Simulation summary

crystal  space group  case  functional  remark  result
ErCuPb  P63mc  electrons  HSE06  -  largest ratio of power factor to scattering time at 300 K 1.5 ×10¹⁰ W/(m K² s); largest ratio of power factor to scattering time at 600 K 5.8 ×10¹⁰ W/(m K² s); largest ratio of power factor to scattering time at 900 K 12 ×10¹⁰ W/(m K² s)
Li4NH  I41/a  holes  HSE06 with spin–orbit coupling  -  largest ratio of power factor to scattering time at 300 K 25 ×10¹⁰ W/(m K² s); largest ratio of power factor to scattering time at 600 K 38 ×10¹⁰ W/(m K² s); largest ratio of power factor to scattering time at 900 K 41 ×10¹⁰ W/(m K² s)
Ba2O2Sb2Se3  C2/m, #12  hole transport  HSE06 with spin–orbit coupling  -  largest ratio of power factor to scattering time at 300 K 9.9 ×10¹⁰ W/(m K² s); largest ratio of power factor to scattering time at 600 K 30 ×10¹⁰ W/(m K² s); largest ratio of power factor to scattering time at 900 K 49 ×10¹⁰ W/(m K² s)
hafnium molybdate  P-3m1, #164  conduction-band electrons  HSE06 with spin–orbit coupling  -  (S²σ/τ)_max at T = 300 K subject to abs(S) ≥ 100 μV/K 9.4 ×10¹⁰ W/(m K² s)
In2S2Se2Sr  Cccm, #66  hole transport  r2SCAN with spin–orbit coupling  -  largest ratio of power factor to scattering time at 300 K 11 ×10¹⁰ W/(m K² s); largest ratio of power factor to scattering time at 600 K 25 ×10¹⁰ W/(m K² s); largest ratio of power factor to scattering time at 900 K 34 ×10¹⁰ W/(m K² s)
PtSnSe4  C2/m  holes  r2SCAN with spin–orbit coupling  The undoped crystal's own electrons and holes change the coefficient by 10 μV/K or more up to 10¹⁹ per cm³ at 900 K, and the second set's often at heavier doping and lower temperature too. Those values hang on the gap, and on giving electrons and holes the same relaxation time. r2SCAN usually makes a gap too narrow. HSE06 gives these bands a gap of 0.99 eV  (S²σ/τ)_max at T = 600 K subject to abs(S) ≥ 100 μV/K 10 ×10¹⁰ W/(m K² s)
Ag2SnSe2S  Cmc21  holes  HSE06 with spin–orbit coupling  -  largest ratio of power factor to scattering time at 300 K 9.7 ×10¹⁰ W/(m K² s); largest ratio of power factor to scattering time at 600 K 25 ×10¹⁰ W/(m K² s); largest ratio of power factor to scattering time at 900 K 39 ×10¹⁰ W/(m K² s)
ZnBeSe2  Pna21  holes  r2SCAN with spin–orbit coupling  -  largest ratio of power factor to scattering time at 300 K 5.5 ×10¹⁰ W/(m K² s); largest ratio of power factor to scattering time at 600 K 17 ×10¹⁰ W/(m K² s); largest ratio of power factor to scattering time at 900 K 32 ×10¹⁰ W/(m K² s)
Li8Nb7O24Ta  R3, #146  hole transport  HSE06 with spin–orbit coupling  -  largest ratio of power factor to scattering time at 300 K 12 ×10¹⁰ W/(m K² s); largest ratio of power factor to scattering time at 600 K 21 ×10¹⁰ W/(m K² s); largest ratio of power factor to scattering time at 900 K 26 ×10¹⁰ W/(m K² s)
gamma-selenium(IV) oxide  -  hole transport  r2SCAN with spin–orbit coupling  -  largest ratio of power factor to scattering time at 300 K 8.1 ×10¹⁰ W/(m K² s); largest ratio of power factor to scattering time at 600 K 15 ×10¹⁰ W/(m K² s); largest ratio of power factor to scattering time at 900 K 19 ×10¹⁰ W/(m K² s)
Ca3SiO5  P63mc  electrons  r2SCAN with spin–orbit coupling  -  largest ratio of power factor to scattering time at 300 K 2.9 ×10¹⁰ W/(m K² s); largest ratio of power factor to scattering time at 600 K 8.0 ×10¹⁰ W/(m K² s); largest ratio of power factor to scattering time at 900 K 14 ×10¹⁰ W/(m K² s)
PdS3Sn  C2/m, #12  hole transport  HSE06 with spin–orbit coupling  -  largest ratio of power factor to scattering time at 300 K 4.6 ×10¹⁰ W/(m K² s); largest ratio of power factor to scattering time at 600 K 9.6 ×10¹⁰ W/(m K² s); largest ratio of power factor to scattering time at 900 K 15 ×10¹⁰ W/(m K² s)
cinnabar (HgS)  P3221  electrons  HSE06 with spin–orbit coupling  -  largest ratio of power factor to scattering time at 300 K 6.3 ×10¹⁰ W/(m K² s); largest ratio of power factor to scattering time at 600 K 21 ×10¹⁰ W/(m K² s); largest ratio of power factor to scattering time at 900 K 41 ×10¹⁰ W/(m K² s)
InAl2N3  Cmc21  holes  r2SCAN with spin–orbit coupling  -  largest ratio of power factor to scattering time at 300 K 32 ×10¹⁰ W/(m K² s); largest ratio of power factor to scattering time at 600 K 61 ×10¹⁰ W/(m K² s); largest ratio of power factor to scattering time at 900 K 73 ×10¹⁰ W/(m K² s)
Al10O19Si2  Pm, #6  conduction-band electrons  r2SCAN with spin–orbit coupling  -  largest ratio of power factor to scattering time at 300 K 3.2 ×10¹⁰ W/(m K² s); largest ratio of power factor to scattering time at 600 K 6.9 ×10¹⁰ W/(m K² s); largest ratio of power factor to scattering time at 900 K 10 ×10¹⁰ W/(m K² s)
CaTiO3  Cmcm  electrons  HSE06 with spin–orbit coupling  -  largest ratio of power factor to scattering time at 300 K 18 ×10¹⁰ W/(m K² s); largest ratio of power factor to scattering time at 600 K 55 ×10¹⁰ W/(m K² s); largest ratio of power factor to scattering time at 900 K 92 ×10¹⁰ W/(m K² s)